With r2SCAN on HSE06 geometries, we obtain for a Re_Si center in 4H-silicon carbide (P63mc) (4H polytype, charge +1, spin 1, on the quasi-cubic site of Si, about C3v symmetry, nucleus: Si with 4 C at 1.87 to 1.91 Å, 3.09 Å from the atom with the most spin, mean of 3 alike) a net spin within the atom's Voronoi cell of 0.024 electrons.
Calculations on S on O's site next to S on O's site in monoclinic HfO2 (P21/c) (charge -1, spin 1/2, on the O site with 3 Hf at a mean 2.08 Å and the O site with 3 Hf at a mean 2.08 Å, about C1 symmetry, nucleus: Hf with 7 O at 2.07 to 2.29 Å, 3.09 Å from the atom with the most spin) with r2SCAN on HSE06 geometries yield a net spin within the atom's Voronoi cell of 0.188 electrons.